Computed values

[evGW@r2SCAN] monoclinic H2TeAsF5 (P21) (remark: doubtful: the cells may differ in a second way, such as a distortion that only some of them made, so their differences needn't come from the stated change): computed E_g^dir = 7.251 eV
[HSE06 hybrid DFT] tetragonal calcium titanate: computed E_g^dir = 3.837 eV; vs experiment: CaTiO3 (orthorhombic perovskite, Pnma): smallest direct gap 3.5 eV (Gamma-Gamma, approximate)
[DD-RSH-CAM] monoclinic SnS2O8 (C2/m), at 2 GPa: computed E_g^dir = 7.251 eV
[DSH] monoclinic FeNb2S6 (Cm), -1.6% uniaxial strain along [010]: computed E_g^dir = 1.999 eV